hexagonal BN, B on the N site next to C incorporated on the N sublattice (BN–CN), charge 0, S = 1/2, close to C1 site symmetry, experimental lattice parameters
functional: DD-PBE0 on HSE06 geometries
net unpaired spin on all boron atoms combined: 0.79 electrons
net unpaired spin on all carbon atoms combined: 0.07 electrons
net unpaired spin on all nitrogen atoms combined: 0.13 electrons

Si, substitutional Al dopant next to a substitutional Se dopant (AlSi–SeSi), charge 0, spin 1/2, about C3v symmetry, nucleus: Si with 4 Si at 2.35 to 2.36 Å, 5.83 Å from the atom with the most spin, mean of 3 alike
functional: DD-PBE0 on HSE06 geometries
remark: probably depends on the cell's size
local spin population from Voronoi analysis: 0.004 electrons

adsorbed zinc cluster of 3 atoms on single-layer WS₂, most stable configuration found, no reaction with the surface
functional: rev-vdW-DF2
remark: the same calculation in r2SCAN+rVV10 missed its lab check
Eb/n relative to isolated adatoms (positive = attractive): 0.12 eV
binding energy of one atom to the rest of the adsorbed cluster, relative to an isolated adatom (positive if bound): 0.27 eV
E/atom above the bulk metal: 0.84 eV
per-atom atomization energy of the supported cluster, to free atoms and the bare surface: 0.27 eV

surface reaction HfI₄* + H* ⟶ HfI₃* + HI* on the Hf/N-terminated HfN(100) slab
functional: r2SCAN+rVV10//rev-vdW-DF2
remark: the same calculation in rev-vdW-DF2 missed its lab check; freeing the products takes more than this barrier; a reactant or product has no intact minimum
activation energy relative to the separately adsorbed reactants: 2.96 eV

F diffusion along the coincidence interface of Cu(111) with Ru(0001), matched at 13:12 surface cells, rotated by 16.1°, Ru strained by -2.7% and -2.7%
functional: RPBE
remark: the same calculation in r2SCAN missed its lab check; an idealized interface
solute segregation energy from the preferred site in bulk copper (negative for binding): -0.38 eV

additional Ni atom in carbon-doped oxide (SiCOH) with one methyl per Si atom, midgap Fermi level
functional: r²SCAN
remark: not checked against measurements; the glass is a bond-switching model; a higher charge may be more stable
energetically favoured charge state: 1 e

B solute at the Ru(0001)∥BLG coincidence-lattice interface, substituting for Ru 1.7 Å from the interface plane, one solute atom per 0.82 nm², matched at 13:16 surface cells, rotated by 13.9°, graphene strained by -1% and -1%
functional: r2SCAN+rVV10
remark: not checked against measurements; an idealized interface, with no sites tried inside the graphene
solute segregation energy, referenced to an interstitial site in bulk Ru (negative values favour segregation): -0.65 eV

HfF₄(100), ligand transfer F* + CH3COOH → CH3COO* + HF, which hands CH3COO to a top Hf atom (originally bonded to 6 F), A = 1.52 nm² per surface cell
functional: HSE06-D3(BJ)//r2SCAN+rVV10
remark: r2SCAN+rVV10 missed its lab check on barriers; the product has a lower form
overall energy barrier, desorption included (largest energy rise from any state to any later state): 1.58 eV